Calculated properties

| compound | case | functional | remark | result |
|---|---|---|---|---|
| near-interface N vacancy in SiO2/GaN(1-100) | 4.4 Å into the GaN from interface 1, at a site bonded to 4 Ga | HSE06 | one site in one model; a metastable level; this method missed its lab check | optical (vertical) defect level for charge +2 → +1, referenced to the valence band edge of GaN 1.33 eV; E(q = +1, geometry of q = +2) − E(q = +1, relaxed geometry) 0.95 eV; optical (vertical) defect level for charge +1 → +2, referenced to the valence band edge of GaN -0.38 eV; E(q = +2, geometry of q = +1) − E(q = +2, relaxed geometry) 0.76 eV; 1D configuration coordinate offset ΔQ, charge states +2/+1 3.9 amu^½ Å |
| near-interface N vacancy in Si3N4/GaN(1-100) | 5.2 Å into the amorphous Si3N4 from interface 2, at a site bonded to 3 Si | HSE06 | one site in one model; a metastable level; its rebonding leaves an atom further out short of a bond; this method missed its lab check | optical (vertical) defect level for charge +2 → +3, referenced to the valence band edge of GaN 1.32 eV; E(q = +3, geometry of q = +2) − E(q = +3, relaxed geometry) 1.49 eV; 1D configuration coordinate offset ΔQ, charge states +3/+2 2.9 amu^½ Å |
| V_Al near the Al0.25Ga0.75N/GaN(0001) interface, with the Al0.25Ga0.75N pseudomorphic | 3.5 Å into the Al0.25Ga0.75N from interface 2, the N face, (000-1), of GaN against Al0.25Ga0.75N, at a site bonded to 4 N | HSE06 | one site in one model; this method missed its lab check | optical (vertical) defect level for charge -2 → -3, referenced to the valence band edge of GaN 2.87 eV; E(q = -3, geometry of q = -2) − E(q = -3, relaxed geometry) 0.71 eV; optical (vertical) defect level for charge -3 → -2, referenced to the valence band edge of GaN 1.60 eV; E(q = -2, geometry of q = -3) − E(q = -2, relaxed geometry) 0.56 eV; 1D configuration coordinate offset ΔQ, charge states -2/-3 1.8 amu^½ Å |
| Ga-vacancy defect near the interface of a pseudomorphically strained Al0.5Ga0.5N epilayer on GaN(0001) | 1.6 Å into the Al0.5Ga0.5N from interface 1, the Ga face, (0001), of GaN against Al0.5Ga0.5N, at a site bonded to 4 N | HSE06 | one site in one model; this method missed its lab check | optical (vertical) defect level for charge -2 → -3, referenced to the valence band edge of GaN 2.91 eV; E(q = -3, geometry of q = -2) − E(q = -3, relaxed geometry) 0.75 eV; optical (vertical) defect level for charge -3 → -2, referenced to the valence band edge of GaN 1.58 eV; E(q = -2, geometry of q = -3) − E(q = -2, relaxed geometry) 0.58 eV; 1D configuration coordinate offset ΔQ, charge states -2/-3 1.8 amu^½ Å |